Compound	Space group	Case	Theory	Remark	Surface energy [J/m²]
SnCuNi2 (100) surface	Ama2, orthorhombic	8.5-Å-thick slab	PBEsol	-	1.4
B27 iron monoboride (001) surface	-	8.0-Å-thick slab	CHGNet 0.3.0 (machine-learned potential)	-	1.7
MnP-type nickel monosilicide (100) surface	-	5.1-Å-thick slab	r²SCAN	doubtful: it includes the strain energy of another functional's geometry	2.3
MoW (100) surface	Cmmm, orthorhombic	9.5-Å-thick slab	PBEsol	doubtful: it includes the strain energy of another functional's geometry	4.0
titanium monosilicide (TiSi)	Cmmm, orthorhombic	(010) surface plane, 4.1-Å-thick slab	PBEsol	-	1.3
hafnium zirconate (HfZrO4)	P21/m, monoclinic	(010) surface plane, 3.6-Å-thick slab	LDA	doubtful: it includes the strain energy of another functional's geometry	1.3
SnGe2SeTe2	P3m1	(11-20) surface, 6.3 Å film	LAK	doubtful: it includes the strain energy of another functional's geometry	0.3
Ga2Y (11-20) surface	P6/mmm, hexagonal	8.5-Å-thick slab	optB88-vdW	doubtful: it includes the strain energy of another functional's geometry	1.3
wurtzite AlN	P63mc	(10-10) surface, 8.1 Å film	PET-MAD-S 1.6 (machine-learned potential)	-	2.4
SnNiLa2O6 (010) surface	P21/c, monoclinic	8.7-Å-thick slab	PBE	-	1.0
VTiSi4 (010) surface	Amm2, orthorhombic	3.5-Å-thick slab	PET-OMAD-S (machine-learned potential)	-	2.2
TiHf2C3 (10-10) surface	P-3m1, trigonal	8.3-Å-thick slab	PET-OMat-S (machine-learned potential)	-	3.5